Relaxed structures from a DFT study of a Ge dangling bond (backed by two Ge and one Si) near the interface of SiO2 on relaxed Si0.25Ge0.75(001)

They can include metastable forms and reference structures, such as a clean host or a free molecule. Learned potentials proposed many of the starting structures, and made any amorphous part.

A reaction's end (FGe70H3O72Si66), relaxed in r2SCAN:
212
Lattice="11.2212 0 0 0 11.2212 0 0.0683 0.5976 30.4881" pbc="T T T"
O 10.585 5.58 0.092
O 11.146 0.32 0.352
O 3.618 11.172 0.449
Ge 6.691 1.192 0.487
Ge 1.605 7.349 0.525
O 5.461 9.348 0.46
Si 4.806 4.819 0.71
Si 6.685 6.389 0.715
Si 0.981 1.488 0.812
Si 10.084 10.382 0.823
Si 9.649 4.506 0.888
Si 5.899 8.385 1.707
Si 2.781 0.387 1.815
Ge 5.685 2.941 1.926
Ge 2.925 5.792 1.892
Ge 8.345 0.197 2.026
Ge 0.086 8.661 1.979
Ge 11.06 3.042 2.106
Ge 8.317 5.76 2.316
Ge 4.185 1.612 3.331
Ge 1.46 4.401 3.348
Ge 4.308 7.28 3.275
Ge 7.059 9.825 3.325
Ge 1.599 10.034 3.308
Ge 9.86 7.275 3.435
Ge 9.716 1.6 3.513
Ge 7.022 4.201 3.585
Ge 0.047 0.141 4.74
Si 2.922 8.627 4.744
Ge 5.596 11.311 4.689
Si 2.84 3.006 4.766
Ge 0.036 5.789 4.784
Ge 5.575 5.754 4.785
Si 8.481 8.621 4.835
Si 8.444 2.945 4.986
Ge 1.443 1.596 6.136
Ge 1.481 7.229 6.125
Ge 7.065 7.173 6.146
Ge 7.003 1.492 6.189
Si 4.184 4.371 6.174
Si 9.865 4.383 6.205
Si 4.237 9.977 6.156
Si 9.867 9.986 6.172
Ge 2.852 0.158 7.548
Ge 5.637 8.597 7.543
Ge 0.035 2.985 7.571
Ge 5.595 2.964 7.553
Ge 2.827 5.777 7.565
Ge 8.463 5.768 7.579
Ge 0.036 8.599 7.561
Ge 8.47 11.35 7.58
Ge 4.21 1.582 9.011
Ge 9.846 1.578 8.995
Ge 7.055 4.336 8.986
Ge 1.444 4.364 9.005
Ge 4.228 7.199 8.979
Ge 9.837 7.2 9.004
Ge 1.459 9.976 9.003
Ge 7.059 9.956 8.999
Si 2.849 2.998 10.4
Si 8.473 2.971 10.384
Ge 11.218 5.742 10.404
Ge 5.614 5.754 10.377
Si 2.861 8.587 10.394
Si 8.439 8.59 10.394
Ge 0.028 11.377 10.416
Ge 5.642 11.379 10.404
Si 9.81 9.963 11.742
Ge 1.467 1.613 11.798
Ge 7.087 1.601 11.79
Si 9.823 4.329 11.779
Si 4.216 4.369 11.769
Ge 1.454 7.157 11.758
Ge 7.034 7.182 11.768
Si 4.242 9.964 11.758
Ge 8.425 5.724 13.144
Ge 11.184 8.544 13.089
Ge 11.244 3.009 13.218
Ge 5.659 3.055 13.162
Ge 2.828 5.716 13.205
Ge 5.591 8.572 13.188
Ge 2.909 11.388 13.152
Ge 8.487 11.367 13.185
Ge 1.393 9.959 14.419
Ge 4.342 1.609 14.58
Ge 9.845 1.602 14.637
Ge 9.837 7.087 14.553
Ge 4.143 7.187 14.635
Ge 7.088 9.92 14.579
Ge 1.45 4.342 14.729
Ge 7.001 4.462 14.684
Si 8.51 8.525 15.93
Si 2.667 8.596 15.916
Si 2.887 2.873 16.049
Si 8.431 3.023 15.987
Ge 0.086 11.347 15.955
Ge 5.759 11.367 15.997
Ge 11.243 5.817 16.137
Ge 5.567 5.921 16.145
Ge 3.774 10.37 17.032
Si 2.044 0.86 17.128
Si 10.312 9.508 17.106
Si 7.218 1.551 17.337
Si 0.84 7.835 17.255
Si 4.27 4.298 17.389
Si 7.062 7.389 17.432
Ge 9.905 4.209 17.493
H 10.925 3.165 17.972
O 8.429 0.898 18.273
O 7.742 6.276 18.397
Si 5.557 2.669 18.546
O 3.305 5.083 18.51
O 6.494 8.551 18.462
H 3.976 10.014 18.501
O 9.889 9.927 18.647
O 1.866 0.805 18.789
O 1.034 7.714 18.905
O 4.372 1.613 18.986
Si 8.889 5.509 19.235
Si 9.012 11.079 19.369
Si 2.933 1.59 19.725
O 0.899 5.231 19.665
Si 2.387 4.629 19.769
O 9.952 6.622 19.775
O 2.278 3.046 19.853
O 6.246 3.175 19.924
Si 0.333 6.718 19.975
Si 6.658 9.163 19.957
O 7.708 10.386 20.041
O 9.981 0.612 20.45
O 8.166 4.84 20.533
O 5.214 9.694 20.499
Si 6.718 4.271 20.994
O 5.587 5.427 21.036
O 7.156 8.012 21.004
O 3.187 0.998 21.19
O 2.99 5.12 21.175
O 3.972 7.51 21.272
O 0.675 7.18 21.48
Si 4.232 5.976 21.71
Si 4.423 8.991 21.738
Si 10.559 11.46 21.928
O 3.129 9.826 22.203
O 10.046 9.946 22.151
O 0.947 11.446 22.184
O 6.847 3.507 22.398
Si 2.556 11.341 22.378
Si 6.942 7.989 22.614
O 5.541 8.779 22.922
O 9.894 1.236 23.004
Si 0.515 6.92 23.064
O 6.9 6.47 23.155
O 4.238 5.828 23.321
O 11.025 5.502 23.368
O 8.153 8.669 23.39
Si 9.67 9.152 23.496
O 10.771 8.017 23.731
O 3.093 0.644 23.813
O 1.944 6.997 23.798
Si 6.566 3.054 23.917
O 5.176 2.252 24.064
O 7.703 1.989 24.345
Si 9.316 1.96 24.324
O 9.809 3.475 24.286
Si 3.217 6.3 24.49
Si 10.129 4.998 24.616
Si 7.181 5.928 24.662
O 6.587 4.42 24.811
O 8.784 5.867 24.835
O 9.678 10.104 24.766
Si 4.078 1.381 24.872
O 2.796 5.002 25.34
O 3.933 7.382 25.448
O 9.828 1.255 25.691
O 3.176 2.425 25.705
O 6.529 6.994 25.706
O 4.773 11.581 25.936
O 10.97 5.092 25.986
Si 10.234 10.941 25.989
O 0.625 10.8 26.111
Si 3.212 3.869 26.404
Si 5.194 7.594 26.442
O 5.229 9.16 26.867
O 4.652 4.183 27.065
Si 4.518 10.587 27.21
O 9.58 10.336 27.344
O 2.911 10.439 27.354
Si 1.432 11.027 27.505
O 2.178 3.852 27.621
Si 10.721 5.056 27.572
O 1.332 1.375 27.837
O 5.014 6.706 27.786
O 9.221 5.574 27.925
O 10.938 3.55 28.164
Si 5.235 5.156 28.211
O 0.565 6.096 28.232
O 6.797 4.748 28.339
Si 1.18 2.869 28.4
O 5.049 11.183 28.64
Si 10.292 9.765 28.679
O 0.638 10.213 28.662
O 10.312 8.16 28.829
Si 8.07 5.431 29.052
Si 0.152 7.085 29.446
O 4.514 4.962 29.647
O 7.539 6.835 29.719
H 7.475 2.353 29.755
O 9.497 10.391 29.932
O 1.571 2.859 29.96
O 8.685 4.49 30.24
Si 5.12 11.36 30.273
F 2.89 9.066 30.394

A reaction's end (FGe70H5O72Si66), relaxed in HSE06:
214
Lattice="11.2212 0 0 0 11.2212 0 0.0683 0.5976 30.4881" pbc="T T T"
O 10.464 5.673 0.177
O 11.118 0.305 0.365
Ge 6.664 1.163 0.504
Ge 1.649 7.391 0.5
O 5.361 9.286 0.466
O 3.563 11.108 0.464
Si 4.775 4.83 0.729
Si 6.671 6.365 0.746
Si 0.95 1.477 0.807
Si 10.081 10.344 0.828
Si 9.612 4.519 0.936
Si 5.875 8.361 1.722
Si 2.739 0.371 1.828
Ge 5.651 2.929 1.923
Ge 2.895 5.811 1.899
Ge 8.336 0.172 2.024
Ge 0.094 8.627 1.976
Ge 11.053 3.046 2.109
Ge 8.275 5.746 2.373
Ge 4.157 1.601 3.332
Ge 4.291 7.264 3.296
Ge 7.04 9.812 3.326
Ge 1.568 10.021 3.325
Ge 1.454 4.398 3.353
Ge 9.848 7.27 3.438
Ge 9.7 1.595 3.506
Ge 6.977 4.173 3.608
Ge 0.024 0.136 4.746
Ge 5.576 11.301 4.686
Si 2.822 3 4.771
Ge 5.549 5.742 4.804
Ge 0.019 5.779 4.786
Si 2.909 8.624 4.753
Si 8.467 8.611 4.837
Si 8.427 2.929 4.99
Ge 1.426 1.589 6.139
Ge 1.466 7.22 6.128
Ge 7.052 7.162 6.149
Ge 6.986 1.478 6.192
Si 4.162 4.36 6.187
Si 9.848 4.373 6.204
Si 4.223 9.972 6.161
Si 9.846 9.981 6.175
Ge 2.838 0.154 7.549
Ge 5.625 8.59 7.543
Ge 0.019 2.98 7.572
Ge 5.583 2.956 7.555
Ge 2.808 5.77 7.572
Ge 8.452 5.759 7.581
Ge 0.021 8.595 7.561
Ge 8.454 11.341 7.586
Ge 4.197 1.576 9.015
Ge 9.833 1.572 8.996
Ge 7.044 4.329 8.987
Ge 1.428 4.356 9.01
Ge 4.215 7.194 8.979
Ge 9.825 7.194 9.006
Ge 7.046 9.946 9.003
Ge 1.448 9.969 9.003
Si 2.838 2.993 10.402
Si 8.464 2.968 10.384
Ge 11.208 5.739 10.406
Ge 5.604 5.75 10.376
Si 2.851 8.583 10.394
Si 8.429 8.584 10.396
Ge 5.632 11.374 10.404
Ge 11.24 11.373 10.415
Si 9.802 9.958 11.739
Ge 1.458 1.607 11.8
Ge 7.079 1.596 11.788
Si 9.814 4.326 11.777
Si 4.207 4.365 11.766
Ge 1.447 7.154 11.758
Ge 7.023 7.178 11.77
Si 4.233 9.958 11.756
Ge 8.419 5.721 13.142
Ge 11.177 8.543 13.086
Ge 11.238 3.009 13.215
Ge 5.653 3.053 13.156
Ge 2.825 5.715 13.203
Ge 5.582 8.571 13.189
Ge 2.905 11.382 13.151
Ge 8.482 11.363 13.18
Ge 1.389 9.954 14.417
Ge 9.831 7.088 14.549
Ge 4.339 1.604 14.574
Ge 9.838 1.599 14.631
Ge 4.135 7.187 14.638
Ge 7.084 9.92 14.576
Ge 1.445 4.343 14.725
Ge 6.997 4.457 14.678
Si 8.509 8.528 15.926
Si 2.656 8.595 15.92
Ge 0.086 11.349 15.943
Si 2.885 2.871 16.034
Si 8.429 3.02 15.982
Ge 5.758 11.37 15.994
Ge 11.237 5.819 16.128
Ge 5.572 5.919 16.137
Ge 3.768 10.374 17.024
Si 2.045 0.865 17.114
Si 10.312 9.516 17.098
Si 7.218 1.557 17.338
Si 0.827 7.835 17.257
Si 4.27 4.293 17.366
Si 7.07 7.385 17.426
Ge 9.912 4.203 17.48
H 10.931 3.155 17.957
O 8.418 0.914 18.289
O 7.766 6.277 18.379
Si 5.547 2.669 18.533
O 3.303 5.081 18.476
O 6.499 8.54 18.458
H 3.969 10.016 18.494
O 9.891 9.952 18.632
O 1.862 0.823 18.774
O 4.366 1.603 18.947
O 1.01 7.705 18.905
Si 8.893 5.493 19.225
Si 9.013 11.089 19.369
O 0.906 5.22 19.639
Si 2.938 1.595 19.704
Si 2.399 4.635 19.742
O 2.303 3.055 19.845
O 9.953 6.588 19.796
O 6.198 3.176 19.926
Si 6.662 9.161 19.947
Si 0.333 6.696 19.976
O 7.714 10.379 20.03
O 9.977 0.613 20.459
O 8.153 4.806 20.5
O 5.219 9.696 20.481
Si 6.706 4.263 20.983
O 5.599 5.438 21.041
O 7.155 8.019 20.999
O 3.004 5.149 21.133
O 3.205 1.009 21.168
O 3.994 7.527 21.294
O 0.689 7.136 21.483
Si 4.239 5.985 21.702
Si 4.441 9.013 21.736
Si 10.581 11.473 21.929
O 3.153 9.855 22.202
O 10.098 9.956 22.161
O 0.97 11.478 22.169
O 6.843 3.507 22.389
Si 2.576 11.367 22.365
Si 6.953 8.016 22.607
O 5.566 8.824 22.913
O 9.922 1.24 23.016
Si 0.551 6.91 23.072
O 6.903 6.506 23.163
O 4.219 5.801 23.304
O 11.112 5.481 23.424
O 8.173 8.7 23.361
Si 9.696 9.145 23.484
O 10.767 7.987 23.704
O 3.108 0.681 23.798
O 1.978 7.054 23.801
Si 6.59 3.073 23.915
O 5.228 2.233 24.085
O 7.754 2.045 24.345
Si 9.36 1.965 24.341
O 9.925 3.451 24.352
Si 3.243 6.329 24.485
Si 10.188 4.992 24.654
Si 7.217 5.941 24.651
O 6.593 4.446 24.795
O 8.816 5.832 24.785
O 9.712 10.063 24.775
Si 4.08 1.416 24.866
O 2.797 5.066 25.367
O 4.039 7.394 25.392
O 9.818 1.215 25.701
O 3.192 2.494 25.661
O 6.614 7.016 25.714
Si 10.241 10.911 25.996
O 4.708 11.604 25.968
O 10.964 5.141 26.052
O 0.636 10.804 26.117
Si 3.209 3.915 26.407
Si 5.261 7.597 26.426
O 5.253 9.171 26.858
O 4.64 4.213 27.085
Si 4.524 10.58 27.215
O 9.602 10.299 27.349
O 2.902 10.331 27.366
H 2.524 8.702 27.522
Si 1.44 11.03 27.502
O 2.17 3.858 27.616
Si 10.688 4.987 27.626
F 2.222 7.822 27.626
O 1.47 1.371 27.809
O 5.09 6.72 27.771
O 9.18 5.487 27.956
O 10.924 3.438 28.099
Si 5.229 5.174 28.234
Si 1.194 2.849 28.379
O 6.765 4.701 28.414
O 0.514 5.925 28.416
Si 10.322 9.732 28.681
O 0.645 10.26 28.675
O 5.003 11.16 28.661
O 10.4 8.133 28.79
Si 8.05 5.384 29.102
Si 0.16 7.047 29.52
H 7.41 2.301 29.737
O 4.473 5.027 29.654
O 7.527 6.795 29.757
O 1.54 2.83 29.946
O 9.515 10.331 29.937
O 8.675 4.455 30.292
Si 5.082 11.329 30.304
H 2.726 9.008 30.457

A reaction's end (FGe70H5O72Si66), relaxed in HSE06:
214
Lattice="11.2212 0 0 0 11.2212 0 0.0683 0.5976 30.4881" pbc="T T T"
H 2.14 9.888 0.036
O 10.566 5.574 0.117
H 1.454 10.163 0.081
O 11.081 0.371 0.386
O 3.767 0.028 0.536
Ge 6.772 1.187 0.484
Ge 1.643 7.236 0.527
O 5.5 9.348 0.457
Si 4.817 4.804 0.745
Si 6.683 6.379 0.748
Si 0.978 1.491 0.813
Si 10.086 10.364 0.824
Si 9.637 4.502 0.916
Si 5.897 8.381 1.712
Si 2.809 0.418 1.83
Ge 5.722 2.919 1.926
Ge 2.931 5.73 1.95
Ge 0.145 8.65 1.959
Ge 8.36 0.161 2.057
Ge 11.07 3.042 2.126
Ge 8.324 5.769 2.346
Ge 4.302 7.278 3.283
Ge 7.051 9.807 3.346
Ge 1.621 10.046 3.314
Ge 4.2 1.634 3.354
Ge 1.459 4.375 3.4
Ge 9.89 7.289 3.43
Ge 9.728 1.587 3.525
Ge 7.03 4.193 3.597
Ge 5.596 11.308 4.7
Ge 0.06 0.134 4.75
Si 2.854 3.002 4.804
Ge 0.037 5.792 4.801
Ge 5.58 5.753 4.788
Si 2.928 8.63 4.755
Si 8.497 8.615 4.842
Si 8.454 2.937 4.995
Ge 1.488 7.231 6.137
Ge 7.079 7.164 6.15
Ge 7.009 1.488 6.197
Ge 1.456 1.581 6.156
Si 4.194 4.379 6.192
Si 9.87 4.378 6.214
Si 4.244 9.974 6.169
Si 9.875 9.985 6.179
Ge 5.65 8.592 7.545
Ge 2.861 0.148 7.566
Ge 0.044 2.982 7.577
Ge 5.604 2.964 7.561
Ge 2.834 5.781 7.578
Ge 8.469 5.76 7.589
Ge 0.04 8.599 7.571
Ge 8.478 11.347 7.587
Ge 4.216 1.582 9.021
Ge 9.853 1.578 9.002
Ge 7.061 4.332 8.997
Ge 1.45 4.362 9.013
Ge 4.237 7.203 8.987
Ge 9.841 7.197 9.012
Ge 1.464 9.97 9.017
Ge 7.066 9.953 9.005
Si 2.854 2.997 10.408
Si 8.48 2.97 10.391
Ge 11.224 5.74 10.409
Ge 5.619 5.753 10.384
Si 2.868 8.585 10.403
Si 8.444 8.588 10.401
Ge 0.033 11.377 10.424
Ge 5.649 11.377 10.409
Si 9.814 9.961 11.745
Ge 1.47 1.612 11.806
Ge 7.092 1.599 11.794
Si 9.827 4.329 11.783
Si 4.22 4.369 11.773
Ge 1.46 7.155 11.764
Ge 7.036 7.182 11.776
Si 4.247 9.964 11.762
Ge 8.429 5.722 13.147
Ge 11.187 8.543 13.091
Ge 11.246 3.011 13.222
Ge 5.663 3.054 13.161
Ge 2.832 5.715 13.21
Ge 5.591 8.572 13.194
Ge 2.915 11.386 13.156
Ge 8.492 11.365 13.186
Ge 1.397 9.957 14.421
Ge 4.345 1.608 14.58
Ge 9.845 1.602 14.638
Ge 9.839 7.089 14.554
Ge 4.141 7.19 14.642
Ge 7.091 9.921 14.579
Ge 1.45 4.345 14.732
Ge 7.004 4.458 14.684
Si 8.511 8.526 15.928
Si 2.661 8.596 15.925
Ge 0.09 11.349 15.948
Si 2.888 2.872 16.041
Si 8.431 3.019 15.991
Ge 5.76 11.368 15.994
Ge 11.24 5.819 16.137
Ge 5.571 5.916 16.141
Ge 3.772 10.376 17.027
Si 2.048 0.865 17.12
Si 10.313 9.514 17.1
Si 7.212 1.554 17.339
Si 0.83 7.837 17.261
Si 4.266 4.295 17.378
Si 7.066 7.384 17.424
Ge 9.911 4.203 17.491
H 10.929 3.157 17.971
O 8.407 0.905 18.29
O 7.761 6.276 18.378
Si 5.543 2.669 18.538
O 3.302 5.077 18.496
O 6.49 8.538 18.453
H 3.975 10.021 18.498
O 9.885 9.946 18.633
O 1.862 0.819 18.778
O 1.011 7.711 18.91
O 4.361 1.612 18.97
Si 8.887 5.499 19.231
Si 9.002 11.08 19.37
O 0.9 5.229 19.65
Si 2.927 1.596 19.717
Si 2.388 4.632 19.757
O 9.947 6.599 19.79
O 2.282 3.052 19.851
O 6.215 3.182 19.917
Si 6.648 9.154 19.945
Si 0.326 6.706 19.979
O 7.706 10.367 20.032
O 9.966 0.608 20.456
O 8.146 4.826 20.512
O 5.205 9.69 20.477
Si 6.702 4.267 20.986
O 5.578 5.426 21.049
O 7.131 8.003 20.994
O 3.183 1.008 21.182
O 2.988 5.134 21.156
O 3.974 7.517 21.282
O 0.668 7.152 21.488
Si 4.222 5.982 21.712
Si 4.421 9.003 21.727
Si 10.561 11.464 21.928
O 3.129 9.841 22.187
O 10.072 9.946 22.152
O 0.948 11.466 22.177
O 6.839 3.5 22.385
Si 2.555 11.352 22.371
Si 6.926 7.998 22.602
O 5.541 8.81 22.908
O 9.892 1.229 23.01
Si 0.5 6.904 23.071
O 6.869 6.49 23.162
O 4.206 5.828 23.319
O 11.006 5.492 23.379
O 8.153 8.672 23.35
Si 9.666 9.146 23.48
O 10.753 8.004 23.723
O 3.093 0.644 23.808
O 1.918 6.984 23.82
Si 6.555 3.053 23.902
O 5.181 2.231 24.048
O 7.7 2.005 24.335
Si 9.309 1.951 24.326
O 9.83 3.454 24.307
Si 3.201 6.294 24.5
Si 10.109 4.986 24.622
Si 7.152 5.926 24.656
O 6.55 4.421 24.79
O 8.752 5.837 24.82
O 9.645 10.083 24.755
Si 4.085 1.373 24.866
O 2.801 4.996 25.354
O 3.922 7.375 25.452
O 9.785 1.228 25.694
O 3.198 2.423 25.702
O 6.513 6.988 25.71
O 4.776 11.575 25.935
O 10.93 5.104 25.998
Si 10.202 10.917 25.976
O 0.596 10.798 26.063
Si 3.206 3.859 26.415
Si 5.18 7.589 26.448
O 5.211 9.155 26.872
O 4.625 4.177 27.111
Si 4.512 10.588 27.212
O 9.552 10.293 27.324
O 2.901 10.459 27.333
Si 1.408 11.012 27.451
O 2.143 3.819 27.602
Si 10.685 5.039 27.581
O 1.281 1.349 27.819
O 5.008 6.701 27.788
O 9.191 5.553 27.949
O 10.907 3.528 28.151
Si 5.215 5.16 28.242
O 0.534 6.065 28.247
Si 1.145 2.843 28.382
O 6.772 4.738 28.384
O 0.616 10.156 28.57
O 5.04 11.179 28.647
Si 10.275 9.734 28.657
O 10.299 8.137 28.855
Si 8.05 5.421 29.084
Si 0.136 7.055 29.46
O 4.496 4.992 29.679
H 7.591 2.352 29.776
O 7.524 6.823 29.75
O 1.547 2.829 29.938
O 9.521 10.393 29.916
O 8.674 4.487 30.271
F 3.089 8.692 30.304
Si 5.199 11.374 30.276

A reaction's end (FGe70H3O72Si66), relaxed in HSE06:
212
Lattice="11.2212 0 0 0 11.2212 0 0.0683 0.5976 30.4881" pbc="T T T"
O 10.565 5.591 0.106
O 11.145 0.31 0.371
Ge 6.692 1.184 0.486
Ge 1.602 7.337 0.532
O 5.464 9.341 0.467
O 3.626 11.16 0.466
Si 4.808 4.824 0.728
Si 6.686 6.385 0.738
Si 0.98 1.481 0.807
Si 10.086 10.371 0.831
Si 9.642 4.508 0.9
Si 5.899 8.383 1.716
Si 2.781 0.388 1.817
Ge 5.687 2.935 1.927
Ge 2.924 5.79 1.907
Ge 8.344 0.193 2.028
Ge 0.091 8.656 1.989
Ge 11.065 3.041 2.105
Ge 8.318 5.759 2.336
Ge 4.183 1.615 3.335
Ge 4.306 7.283 3.282
Ge 7.061 9.821 3.331
Ge 1.601 10.038 3.314
Ge 1.462 4.396 3.357
Ge 9.864 7.277 3.446
Ge 9.715 1.601 3.512
Ge 7.018 4.193 3.591
Ge 0.046 0.143 4.741
Si 2.924 8.632 4.749
Ge 5.595 11.309 4.688
Si 2.841 3.006 4.773
Ge 0.037 5.787 4.789
Ge 5.574 5.754 4.785
Si 8.483 8.621 4.843
Si 8.446 2.943 4.99
Ge 1.444 1.595 6.139
Ge 1.483 7.23 6.127
Ge 7.065 7.171 6.148
Ge 7.003 1.49 6.19
Si 4.185 4.373 6.176
Si 9.865 4.382 6.207
Si 4.239 9.979 6.16
Si 9.869 9.989 6.173
Ge 2.853 0.159 7.55
Ge 5.639 8.598 7.543
Ge 0.036 2.986 7.572
Ge 5.597 2.966 7.552
Ge 2.829 5.779 7.567
Ge 8.464 5.768 7.58
Ge 0.036 8.601 7.562
Ge 8.472 11.35 7.582
Ge 4.21 1.585 9.012
Ge 9.847 1.58 8.996
Ge 7.056 4.336 8.987
Ge 1.445 4.364 9.006
Ge 4.229 7.202 8.98
Ge 9.837 7.202 9.005
Ge 1.461 9.976 9.005
Ge 7.061 9.956 9
Si 2.85 3 10.401
Si 8.475 2.973 10.384
Ge 11.22 5.744 10.403
Ge 5.616 5.756 10.377
Si 2.863 8.589 10.395
Si 8.44 8.591 10.395
Ge 0.03 11.379 10.416
Ge 5.644 11.381 10.402
Si 9.812 9.964 11.739
Ge 1.468 1.615 11.8
Ge 7.088 1.603 11.788
Si 9.824 4.332 11.776
Si 4.217 4.372 11.767
Ge 1.456 7.16 11.758
Ge 7.034 7.184 11.77
Si 4.243 9.966 11.755
Ge 8.427 5.725 13.142
Ge 11.184 8.547 13.086
Ge 11.245 3.014 13.216
Ge 5.661 3.058 13.157
Ge 2.831 5.719 13.203
Ge 5.589 8.576 13.188
Ge 2.913 11.389 13.151
Ge 8.49 11.368 13.18
Ge 1.396 9.96 14.417
Ge 9.837 7.092 14.55
Ge 4.345 1.611 14.575
Ge 9.844 1.605 14.632
Ge 4.141 7.193 14.638
Ge 7.09 9.924 14.575
Ge 1.45 4.348 14.725
Ge 7.003 4.462 14.681
Si 8.511 8.53 15.926
Si 2.661 8.6 15.92
Ge 0.091 11.353 15.943
Si 2.889 2.877 16.036
Si 8.432 3.022 15.986
Ge 5.761 11.372 15.992
Ge 11.241 5.822 16.131
Ge 5.572 5.921 16.139
Ge 3.773 10.379 17.024
Si 2.048 0.87 17.115
Si 10.314 9.518 17.096
Si 7.216 1.557 17.337
Si 0.83 7.84 17.255
Si 4.269 4.297 17.375
Si 7.07 7.386 17.426
Ge 9.915 4.205 17.484
H 10.935 3.159 17.961
O 8.414 0.911 18.288
O 7.764 6.274 18.375
Si 5.546 2.67 18.535
O 3.306 5.078 18.494
O 6.5 8.539 18.46
H 3.976 10.023 18.495
O 9.889 9.951 18.629
O 1.861 0.826 18.773
O 1.013 7.711 18.904
O 4.363 1.613 18.962
Si 8.892 5.497 19.227
Si 9.01 11.086 19.369
Si 2.931 1.598 19.712
O 0.907 5.231 19.653
Si 2.396 4.635 19.759
O 9.951 6.598 19.786
O 2.289 3.055 19.855
O 6.214 3.179 19.918
Si 6.661 9.158 19.95
Si 0.329 6.709 19.976
O 7.713 10.375 20.031
O 9.976 0.609 20.456
O 8.153 4.819 20.507
O 5.217 9.692 20.482
Si 6.71 4.262 20.986
O 7.151 8.015 21.003
O 5.591 5.425 21.053
O 3.189 1.003 21.174
O 2.998 5.139 21.155
O 3.99 7.519 21.283
O 0.67 7.162 21.482
Si 4.235 5.983 21.712
Si 4.433 9.005 21.732
Si 10.569 11.469 21.93
O 3.141 9.842 22.191
O 10.067 9.958 22.167
O 0.957 11.461 22.174
O 6.852 3.492 22.384
Si 2.564 11.352 22.368
Si 6.941 8.006 22.611
O 5.552 8.812 22.914
O 9.91 1.244 23.008
Si 0.509 6.914 23.067
O 6.887 6.494 23.162
O 4.218 5.829 23.319
O 11.017 5.502 23.377
O 8.16 8.682 23.373
Si 9.675 9.155 23.497
O 10.765 8.014 23.724
O 3.1 0.654 23.802
O 1.931 6.994 23.808
Si 6.573 3.049 23.904
O 5.2 2.226 24.055
O 7.723 2.007 24.341
Si 9.332 1.96 24.33
O 9.846 3.465 24.314
Si 3.208 6.301 24.494
Si 10.126 4.998 24.626
Si 7.167 5.928 24.656
O 6.569 4.421 24.785
O 8.767 5.845 24.826
O 9.668 10.084 24.781
Si 4.09 1.379 24.865
O 2.801 5.007 25.351
O 3.931 7.382 25.446
O 9.823 1.237 25.692
O 3.204 2.438 25.691
O 6.522 6.986 25.709
O 4.765 11.576 25.938
O 10.952 5.122 25.999
Si 10.226 10.927 25.996
O 0.615 10.782 26.111
Si 3.218 3.871 26.408
Si 5.189 7.592 26.441
O 5.224 9.158 26.863
O 4.645 4.189 27.089
Si 4.512 10.582 27.211
O 9.575 10.332 27.354
O 2.906 10.436 27.35
Si 1.426 11.018 27.498
O 2.172 3.836 27.611
Si 10.71 5.054 27.582
O 1.324 1.367 27.816
O 5.012 6.711 27.786
O 9.213 5.566 27.947
O 10.932 3.54 28.145
Si 5.23 5.167 28.227
O 0.556 6.079 28.255
Si 1.17 2.857 28.384
O 6.788 4.753 28.361
O 5.041 11.171 28.644
Si 10.295 9.761 28.682
O 0.635 10.214 28.659
O 10.322 8.158 28.825
Si 8.063 5.429 29.072
Si 0.144 7.078 29.457
O 4.511 4.988 29.663
O 7.533 6.829 29.743
H 7.474 2.348 29.753
O 1.554 2.838 29.944
O 9.506 10.379 29.941
O 8.678 4.487 30.258
Si 5.119 11.348 30.277
F 2.886 9.032 30.377
